Relaxed structures from a DFT study of interstitial F at the coincidence interface of tetragonal MoSi2(110) with TiN(001)

They can include metastable forms and reference structures, such as a clean host or a free molecule. Learned potentials proposed many of the starting structures, and made any amorphous part.

A slab (FMo36N48Si72Ti48), relaxed in r2SCAN with the first 42 atoms held:
205
Lattice="9.0347 0 0 -2.2909 11.755 0 0 0 33.37" pbc="T T F"
N 0.235 2.967 12.846
N 6.382 5.885 12.843
N 3.549 8.816 12.843
N 0.661 11.734 12.846
Ti 1.741 4.432 12.917
N 0.354 5.9 12.868
N 3.402 5.889 12.88
Ti 1.939 7.334 12.92
Ti -1.043 7.367 12.92
N 0.542 8.801 12.868
N 6.528 8.812 12.88
Ti -0.845 10.269 12.917
Ti 4.832 4.366 12.992
Ti 7.868 4.489 12.969
Ti 2.062 10.212 12.969
Ti 5.098 10.335 12.992
Ti 4.453 1.366 13.128
Ti 7.769 1.58 13.128
N 3.169 2.985 13.073
N 6.285 2.974 13.062
N -2.274 11.716 13.073
N 3.646 11.727 13.062
Ti 4.965 7.35 13.192
Ti 1.593 1.473 13.319
Si 2.808 0.728 15.532
Si 0.379 2.218 15.532
Mo 2.753 3.388 15.46
Mo 7.155 3.435 15.546
Si 0.463 4.778 15.491
Si 2.681 6.053 15.543
Si 7.25 8.648 15.543
Si 0.433 9.923 15.491
Mo -1.858 11.313 15.46
Mo 2.775 11.266 15.546
Si 4.943 4.86 15.604
Si 7.207 6.079 15.554
Si 2.724 8.622 15.554
Si 4.988 9.841 15.604
Si 7.232 0.849 15.675
Si 4.99 2.097 15.675
Mo 0.448 7.35 15.706
Mo 4.965 7.35 15.801
N 1.593 1.473 6.526
N 1.776 4.408 6.538
N 4.787 4.405 6.546
N 7.796 4.406 6.53
N -1.058 7.349 6.527
N 1.954 7.352 6.527
N 4.965 7.351 6.494
N -0.88 10.293 6.538
N 2.135 10.295 6.53
N 5.143 10.296 6.546
N 4.609 1.474 6.563
N 7.612 1.472 6.563
Ti 3.01 0.012 6.715
Ti 6.024 0.009 6.737
Ti 9.03 0.007 6.733
Ti 0.176 2.934 6.715
Ti 3.191 2.939 6.733
Ti 6.197 2.937 6.737
Ti 0.357 5.873 6.689
Ti 3.376 5.879 6.695
Ti 6.377 5.875 6.691
Ti 0.539 8.828 6.689
Ti 3.553 8.826 6.691
Ti 6.555 8.822 6.695
N -0.002 0.009 8.731
N 3.007 0.005 8.704
N 6.019 0.007 8.74
Ti 1.593 1.473 8.709
N 0.179 2.941 8.704
N 3.188 2.937 8.731
N 6.202 2.939 8.74
Ti 1.784 4.413 8.734
Ti 4.787 4.409 8.745
Ti 7.793 4.405 8.713
N 0.357 5.878 8.665
N 3.376 5.879 8.685
N 6.379 5.879 8.68
Ti 1.952 7.344 8.713
Ti -1.057 7.357 8.713
Ti 4.965 7.35 8.668
N 0.538 8.823 8.665
N 3.552 8.822 8.68
N 6.554 8.822 8.685
Ti -0.888 10.288 8.734
Ti 2.137 10.295 8.713
Ti 5.143 10.293 8.745
Ti 4.612 1.475 8.762
Ti 7.61 1.471 8.762
Ti 0.01 0.03 10.844
Ti 3.003 0.033 10.815
Ti 0.184 2.913 10.815
Ti 3.177 2.916 10.844
Ti 0.354 5.874 10.782
Ti 3.424 5.909 10.82
Ti 6.372 5.891 10.813
N 1.954 7.344 10.835
N -1.058 7.357 10.835
N 4.965 7.351 10.835
Ti 0.542 8.827 10.782
Ti 3.558 8.81 10.813
Ti 6.507 8.792 10.821
Ti 5.998 0.01 10.877
N 1.593 1.473 10.877
N 4.605 1.479 10.937
N 7.617 1.467 10.937
Ti 6.224 2.936 10.877
N 1.788 4.414 10.852
N 4.79 4.394 10.89
N 7.801 4.41 10.863
N -0.892 10.287 10.852
N 2.129 10.292 10.863
N 5.14 10.307 10.889
Si 6.106 0.144 17.831
Si 1.582 0.164 17.771
Mo 3.84 1.459 17.797
Mo 8.381 1.487 17.797
Si 1.605 2.782 17.77
Si 6.115 2.801 17.83
Si -0.691 4.096 17.779
Si 3.816 4.073 17.779
Mo 1.577 5.361 17.827
Si -0.675 6.7 17.824
Si 1.571 8.003 17.824
Mo -0.681 9.34 17.828
Si 1.587 10.606 17.782
Si 6.114 10.628 17.781
Mo 6.102 5.363 17.859
Si 3.818 6.7 17.87
Si 6.113 8.002 17.871
Mo 3.829 9.339 17.86
Si 2.73 0.821 20.086
Si 7.253 0.829 20.089
Si 0.456 2.125 20.085
Si 4.966 2.116 20.086
Mo 2.716 3.422 20.069
Mo 7.239 3.423 20.078
Si 0.461 4.74 20.076
Si 4.976 4.742 20.081
Si 2.692 6.034 20.093
Si 7.218 6.04 20.093
Mo 0.448 7.352 20.089
Mo 4.966 7.351 20.101
Si 2.713 8.663 20.096
Si 7.24 8.671 20.097
Si 0.435 9.964 20.081
Si 4.954 9.961 20.084
Mo -1.821 11.28 20.071
Mo 2.691 11.279 20.082
Si 1.591 0.164 22.35
Mo 3.849 1.477 22.339
Mo 8.37 1.473 22.339
Si 1.597 2.783 22.343
Si 6.115 2.783 22.343
Si -0.68 4.081 22.344
Si 3.836 4.081 22.343
Mo 1.58 5.391 22.338
Mo 6.099 5.389 22.34
Si -0.671 6.704 22.349
Mo -0.681 9.315 22.346
Mo 3.834 9.31 22.344
Si 6.096 10.624 22.344
Si 6.102 0.161 22.369
Si 3.844 6.702 22.351
Si 1.568 8.004 22.356
Si 6.088 8.002 22.352
Si 1.577 10.622 22.354
Si 2.753 0.825 24.634
Si 7.256 0.828 24.639
Si 0.449 2.117 24.624
Si 4.964 2.118 24.628
Mo 2.718 3.437 24.581
Mo 7.239 3.434 24.582
Si 4.988 4.744 24.627
Si 0.472 4.75 24.626
Si 2.694 6.04 24.624
Si 7.213 6.036 24.627
Mo 4.968 7.349 24.583
Mo 0.447 7.352 24.588
Si 2.719 8.681 24.635
Si 7.233 8.668 24.628
Si 4.943 9.956 24.634
Mo -1.818 11.273 24.586
Mo 2.706 11.277 24.589
Si 0.435 9.963 24.667
Si 1.597 0.138 26.834
Mo 3.847 1.495 26.785
Mo 8.376 1.474 26.785
Si 1.611 2.795 26.845
Si 6.141 2.782 26.843
Mo 1.585 5.4 26.78
Mo 6.103 5.384 26.779
Si 3.87 6.701 26.85
Si 1.543 8.029 26.837
Mo -0.713 9.299 26.784
Mo 3.839 9.297 26.787
Si 6.051 0.132 26.879
Si -0.7 4.08 26.852
Si 3.812 4.084 26.854
Si -0.645 6.703 26.859
Si 6.06 7.986 26.861
Si 6.108 10.64 26.851
Si 1.587 10.622 27.242
F 1.432 10.554 28.887

A slab (FMo36N48Si72Ti48), relaxed in r2SCAN with the first 42 atoms held:
205
Lattice="9.0347 0 0 -2.2909 11.755 0 0 0 33.37" pbc="T T F"
N 0.235 2.967 12.846
N 6.382 5.885 12.843
N 3.549 8.816 12.843
N 0.661 11.734 12.846
Ti 1.741 4.432 12.917
N 0.354 5.9 12.868
N 3.402 5.889 12.88
Ti 1.939 7.334 12.92
Ti -1.043 7.367 12.92
N 0.542 8.801 12.868
N 6.528 8.812 12.88
Ti -0.845 10.269 12.917
Ti 4.832 4.366 12.992
Ti 7.868 4.489 12.969
Ti 2.062 10.212 12.969
Ti 5.098 10.335 12.992
Ti 4.453 1.366 13.128
Ti 7.769 1.58 13.128
N 3.169 2.985 13.073
N 6.285 2.974 13.062
N -2.274 11.716 13.073
N 3.646 11.727 13.062
Ti 4.965 7.35 13.192
Ti 1.593 1.473 13.319
Si 2.808 0.728 15.532
Si 0.379 2.218 15.532
Mo 2.753 3.388 15.46
Mo 7.155 3.435 15.546
Si 0.463 4.778 15.491
Si 2.681 6.053 15.543
Si 7.25 8.648 15.543
Si 0.433 9.923 15.491
Mo -1.858 11.313 15.46
Mo 2.775 11.266 15.546
Si 4.943 4.86 15.604
Si 7.207 6.079 15.554
Si 2.724 8.622 15.554
Si 4.988 9.841 15.604
Si 7.232 0.849 15.675
Si 4.99 2.097 15.675
Mo 0.448 7.35 15.706
Mo 4.965 7.35 15.801
N 1.593 1.473 6.526
N 1.776 4.408 6.538
N 4.787 4.405 6.546
N 7.796 4.406 6.53
N -1.058 7.349 6.527
N 1.954 7.352 6.527
N 4.965 7.35 6.494
N -0.88 10.293 6.538
N 2.135 10.295 6.53
N 5.143 10.296 6.546
N 4.609 1.474 6.563
N 7.612 1.472 6.563
Ti 3.01 0.012 6.715
Ti 6.024 0.009 6.737
Ti 9.03 0.007 6.733
Ti 0.177 2.934 6.715
Ti 3.191 2.939 6.733
Ti 6.198 2.937 6.737
Ti 0.357 5.873 6.689
Ti 3.376 5.879 6.695
Ti 6.377 5.875 6.691
Ti 0.539 8.828 6.689
Ti 3.553 8.826 6.691
Ti 6.555 8.822 6.695
N -0.002 0.009 8.731
N 3.007 0.005 8.704
N 6.019 0.007 8.74
Ti 1.593 1.473 8.709
N 0.179 2.941 8.704
N 3.188 2.937 8.731
N 6.202 2.939 8.74
Ti 1.784 4.413 8.734
Ti 4.787 4.408 8.745
Ti 7.793 4.405 8.713
N 0.357 5.878 8.665
N 3.376 5.879 8.685
N 6.379 5.879 8.68
Ti 1.952 7.344 8.714
Ti -1.057 7.357 8.714
Ti 4.965 7.351 8.668
N 0.538 8.823 8.665
N 3.552 8.822 8.68
N 6.554 8.821 8.685
Ti -0.888 10.288 8.734
Ti 2.138 10.296 8.713
Ti 5.143 10.293 8.745
Ti 4.612 1.475 8.762
Ti 7.61 1.471 8.762
Ti 0.01 0.03 10.844
Ti 3.003 0.033 10.815
Ti 0.184 2.913 10.815
Ti 3.177 2.916 10.844
Ti 0.354 5.874 10.782
Ti 3.424 5.909 10.82
Ti 6.372 5.891 10.813
N 1.954 7.344 10.835
N -1.058 7.357 10.835
N 4.965 7.35 10.835
Ti 0.542 8.827 10.782
Ti 3.558 8.809 10.813
Ti 6.507 8.792 10.821
Ti 5.998 0.01 10.877
N 1.593 1.473 10.877
N 4.605 1.479 10.937
N 7.617 1.467 10.937
Ti 6.224 2.936 10.877
N 1.788 4.414 10.852
N 4.79 4.394 10.89
N 7.801 4.409 10.863
N -0.892 10.287 10.852
N 2.129 10.291 10.863
N 5.14 10.307 10.889
Si 6.106 0.144 17.829
Si 1.582 0.164 17.77
Mo 3.84 1.459 17.797
Mo 8.382 1.487 17.797
Si 1.605 2.782 17.772
Si 6.115 2.801 17.832
Si -0.692 4.096 17.781
Si 3.816 4.073 17.78
Mo 1.577 5.361 17.829
Si -0.676 6.698 17.824
Si 1.571 8.002 17.823
Mo -0.681 9.34 17.828
Si 1.587 10.605 17.78
Si 6.114 10.628 17.779
Mo 6.102 5.362 17.86
Si 3.818 6.699 17.871
Si 6.112 8.001 17.87
Mo 3.829 9.338 17.859
Si 2.732 0.822 20.086
Si 7.255 0.83 20.087
Si 0.456 2.125 20.085
Si 4.968 2.117 20.087
Mo 2.717 3.421 20.071
Mo 7.239 3.422 20.082
Si 0.459 4.737 20.083
Si 4.976 4.74 20.085
Si 2.691 6.031 20.095
Si 7.217 6.037 20.096
Mo 0.447 7.349 20.088
Mo 4.965 7.35 20.101
Si 2.713 8.661 20.093
Si 7.239 8.668 20.093
Si 0.435 9.962 20.077
Si 4.955 9.96 20.081
Mo -1.82 11.279 20.07
Mo 2.692 11.278 20.079
Si 1.591 0.163 22.343
Si 6.108 0.165 22.349
Mo 3.854 1.474 22.344
Mo 8.372 1.468 22.34
Si 1.597 2.783 22.344
Mo 1.58 5.388 22.342
Mo 6.096 5.39 22.343
Si 1.569 7.999 22.349
Mo -0.684 9.311 22.339
Mo 3.832 9.313 22.339
Si 1.577 10.622 22.344
Si 6.095 10.622 22.342
Si 6.114 2.783 22.353
Si -0.687 4.076 22.372
Si 3.836 4.078 22.351
Si -0.672 6.698 22.35
Si 3.844 6.699 22.352
Si 6.087 8.001 22.352
Si 2.735 0.828 24.625
Si 7.257 0.841 24.634
Si 0.445 2.116 24.633
Mo 2.718 3.433 24.586
Mo 7.243 3.437 24.59
Si 0.468 4.743 24.642
Si 4.999 4.74 24.636
Si 2.696 6.033 24.627
Si 7.211 6.033 24.63
Mo 0.453 7.351 24.584
Mo 4.966 7.353 24.584
Si 2.721 8.668 24.625
Si 7.239 8.662 24.628
Si 0.427 9.954 24.628
Si 4.944 9.958 24.623
Mo -1.819 11.266 24.58
Mo 2.695 11.268 24.586
Si 4.972 2.123 24.665
Si 6.081 0.19 26.835
Mo 3.825 1.459 26.782
Mo 8.376 1.458 26.786
Si 1.611 2.8 26.85
Si 3.844 4.052 26.835
Mo 1.589 5.39 26.788
Mo 6.094 5.41 26.787
Si -0.646 6.699 26.845
Si 3.859 6.712 26.847
Mo -0.684 9.302 26.78
Mo 3.833 9.317 26.779
Si 6.118 10.617 26.849
Si 1.563 0.148 26.859
Si -0.737 4.046 26.881
Si 1.548 7.997 26.852
Si 6.06 8.001 26.856
Si 1.604 10.62 26.858
Si 6.124 2.783 27.24
F 5.967 2.714 28.884
